compound, space group, functional, 5s-projected electron count per Te site in the occupied bands, DOS-weighted average of E − E_VBM over occupied Te 5s states [eV], 5p-projected electron count per Te site in the occupied bands, DOS-weighted average of E − E_VBM over occupied Te 5p states [eV], 2p-projected electron count per O site in the occupied bands, DOS-weighted average of E − E_VBM over occupied O 2p states [eV]
TeO₂, "Pnma, #62", r2SCAN+rVV10, 1.4, -8.05, 1.9, -4.02, 5.0, -2.52